{"compound": "SiHOC(CH3)(CHC(CH3)(O)) adsorbed on the Rh(111) surface", "method": "rev-vdW-DF2", "remark": "this method missed its lab check", "formation energy (against CH4(g), H2O(g), SiH4(g) and H2(g)) [eV]": 1.93}
{"compound": "SiH3SiHSiH3/CoSi2(110) with mixed Co/Si termination", "method": "optB88-vdW//rev-vdW-DF2", "remark": "the same calculation in rev-vdW-DF2 missed its lab check; an adsorbate has partly split; some starts fell apart, so it may be short-lived", "formation energy (against SiH4(g) and H2(g)) [eV]": -1.87}
{"compound": "peroxo species hosting self-trapped holes (charge state +2) in amorphous In-Ga-Zn-O (cation composition 1:2:1)", "system": "mean over sites at the top of the valence band, Fermi level at the conduction band minimum, against the perfect film", "method": "DD-PBE0", "remark": "a learned potential made the glass; not checked against measurements, and a related check on crystals missed", "formation energy (charge +2) [eV]": 4.56}
{"compound": "CH3C(C)(CH2)NH2_ads on cobalt (0001)", "method": "RPBE//rev-vdW-DF2", "remark": "the same calculation in rev-vdW-DF2 missed its lab check", "formation energy (against CH4(g), NH3(g) and H2(g)) [eV]": 5.69}
{"compound": "CH3CH(CH2)CH3 adsorbed on Al/Sc-terminated Al3Sc(111)", "method": "rev-vdW-DF2", "remark": "this method missed its lab check", "formation energy (against CH4(g) and H2(g)) [eV]": 2.04}
{"compound": "Ni/Si-terminated NiSi(111) with adsorbed cyclo-CH(SiCl2)CHCHCHCH", "method": "optB88-vdW//rev-vdW-DF2", "remark": "the same calculation in rev-vdW-DF2 missed its lab check", "formation energy (against HCl(g), SiH4(g), CH4(g) and H2(g)) [eV]": 1.98}
{"compound": "HCOO adsorbed on Mo(110)", "method": "r2SCAN+rVV10//rev-vdW-DF2", "remark": "the same calculation in rev-vdW-DF2 missed its lab check", "formation energy (against H2O(g), CH4(g) and H2(g)) [eV]": -0.11}
{"compound": "interstitial F in amorphous In-Ga-Zn oxide (In:Ga:Zn = 1:4:1)", "system": "at a site where it rests at charge -1 as a fluoride ion, with F bonded to Ga at 2.07 Å, Ga at 2.24 Å, In at 2.35 Å, Fermi level at the conduction band minimum, against ½F2", "method": "HSE06 (relaxed in HSE06)", "remark": "a learned potential made the glass; not checked against measurements; one site in one model", "formation energy (charge -1) [eV]": -3.08}